Computed values

carborundum (SiC) in P6_3mc, single-layer Shockley stacking fault, (4,2) in Zhdanov's notation, in the (0001) plane, 6H polytype, Zhdanov notation read towards the Si face, 3% compressive strain normal to the plane, including the work against that constant stress | HSE06 on r2SCAN geometries | −eΔφ across the fault, going toward the cation face (φ = electrostatic potential): 0.000 eV